First-principles data

gaseous Zn(allyl)2, name: bis(allyl)zinc by ωB97M-V without VV10//ωB97X-D3(BJ) => dipole moment 0.99 D
gaseous TeO3, name: tellurium trioxide by ωB97M-V without VV10//ωB97X-D3(BJ) => dipole moment 0.01 D
gaseous Li(NMe2) by PBE0-D3(BJ) => dipole moment 5.70 D, HOMO energy level -4.13 eV, calculated E_gap (HOMO-LUMO) 3.03 eV, zero-point vibrational correction 210.6 kJ mol⁻¹, molar entropy under standard conditions of pressure, 298 K 293 J/(mol K), harmonic wavenumber of the most intense infrared absorption 2879 cm⁻¹
gaseous MgCp(nPr) by PBE0-D3(BJ) => dipole moment 0.47 D, HOMO energy level -6.34 eV, calculated E_gap (HOMO-LUMO) 5.97 eV, zero-point vibrational correction 461.9 kJ mol⁻¹, molar entropy under standard conditions of pressure, 298 K 424 J/(mol K), harmonic wavenumber of the most intense infrared absorption 801 cm⁻¹
gaseous Ti(NMe2)4(PH3) by PBE0-D3(BJ) => dipole moment 0.22 D, HOMO energy level -5.76 eV, calculated E_gap (HOMO-LUMO) 5.33 eV, zero-point vibrational correction 923.1 kJ mol⁻¹, molar entropy under standard conditions of pressure, 298 K 694 J/(mol K), harmonic wavenumber of the most intense infrared absorption 2966 cm⁻¹
gaseous Mo(NH2)(OH)Cl3 by ωB97X-D3(BJ) => dipole moment 4.32 D
gaseous AlCl(NEtMe), name: chloro(ethylmethylamido)aluminium by ωB97M-V without VV10//ωB97X-D3(BJ) => dipole moment 2.73 D
P + Ca system (two neutral atoms in free space), lowest state identified, negative values mean the calcium end is negative by scalar-relativistic r2SCAN => dipole at 0.45 Å internuclear separation 3.59 D, dipole at 0.5 Å internuclear separation 3.64 D, dipole at 0.6 Å internuclear separation 3.99 D, dipole at 0.7 Å internuclear separation 3.73 D, dipole at 0.8 Å internuclear separation 2.23 D, dipole at 0.9 Å internuclear separation 2.87 D